First-principles data

PBEsol run on alpha-cristobalite SiO2 (101) surface carrying 4.9 × 10¹⁴ single silanols/cm², band of the rock of CH2 bonded to C and Si (mixed with the rock of CH3 bonded to C; rock of CH2 bonded to two C; one mode per cell) at the reacting site after the step O-H* + Si(nPr)Cl3 → O-Si(nPr)Cl2* + HCl, lateral cell size 1.6 nm² (remark: not checked against measurements; the product may have lower forms; rough, from few k-points) finished: infrared intensity (per cell, summed over both in-plane directions) = 15 km/mol
PBEsol run on H-covered Si(001)-2×1, band of the Si-H stretch of SiH bonded to three Si (one mode per cell) at the reacting site before the step BH3(g) + H* → BH2* + H2(g) (at a surface Ge atom next to Si), 2.4 nm² cell (remark: not checked against measurements; rough, from few k-points) finished: infrared intensity (per cell, summed over both in-plane directions) = 19 km/mol
PBEsol run on β-Si3N4(0001) with 6.0 NH2 and 6.0 NH per nm², band of the N-H stretch of weakly hydrogen-bonded NH bonded to Hf and Si (one mode per cell) at the reacting site after the step N-H* + Hf(NEtMe)4 → N-Hf(NEtMe)3* + HNEtMe, 1.5 nm² cell (remark: not checked against measurements; the product may have lower forms) finished: infrared intensity (per cell, field normal to the surface) = 6.4 km/mol
r2SCAN+rVV10 run on hydroxylated m-HfO2(-111) with 2.3 terminal and 2.3 bridging OH groups per nm², band of the bend of OH bonded to two Hf (mixed with the Hf-O stretch of OH bonded to two Hf; the 5th highest in wavenumber of 5 such; one mode per cell) at the reacting site after the step (O)2HfCl2* + H2O → (O)2HfCl(OH)* + HCl (earlier: HfCl4 binds at O-H and loses Cl as HCl, then the grafted group loses Cl as HCl to another O-H), lateral cell size 1.3 nm² (remark: not checked against measurements; the product may have lower forms) finished: infrared intensity (per cell, field normal to the surface) = 76 km/mol